Computed values

At the PBE+U level, the strontium vanadium manganese oxide Sr6V3MnO14 [Amm2] shows an enthalpy of formation of -2.90 eV atom⁻¹.
According to GGA-PBE, the magnesium nickel oxide MgNiO2 [C2/m] (remark: doubtful) has an enthalpy of formation of -1.67 eV atom⁻¹.
At the MACE-MPA-0 (machine-learned potential) level, ordered Ta0.5Nb0.5N [Pc] shows an enthalpy of formation of -0.99 eV atom⁻¹.
According to PBE+D3, In5GaAs6 [Cm] (remark: doubtful: it includes the strain energy of another functional's geometry) has an enthalpy of formation of -0.25 eV atom⁻¹.
At the LDA level, PbGe2C [P3m1] (remark: doubtful: it includes the strain energy of another functional's geometry) shows an enthalpy of formation of 0.56 eV atom⁻¹.
At the WC level, the yttrium selenide Y4Se3 [R-3m] shows an enthalpy of formation of -1.63 eV atom⁻¹.
According to r²SCAN, PbSnO2Te [I4mm] (remark: doubtful: it includes the strain energy of another functional's geometry) has an enthalpy of formation of -1.03 eV atom⁻¹.
At the PET-MAD-S 1.6+D3(BJ) (machine-learned potential) level, the silver copper bromide AgCuBr2 [P-4m2] shows an enthalpy of formation of -0.38 eV atom⁻¹.
At the GGA-PBE level, beta-Bi2Pd (remark: doubtful: it includes the strain energy of another functional's geometry) shows an enthalpy of formation of -0.19 eV atom⁻¹.
According to MACE-MPA-0 (machine-learned potential), the lanthanum niobium carbide LaNbC2 [P4/mmm] has an enthalpy of formation of 0.18 eV atom⁻¹.
According to PET-OMat-S (machine-learned potential), ordered AlP0.5As0.5 [Pmn2_1] has an enthalpy of formation of -0.55 eV atom⁻¹.
At the GGA-PBE level, CuCo6Ni5 intermetallic [P3m1] shows an enthalpy of formation of 0.00 eV atom⁻¹.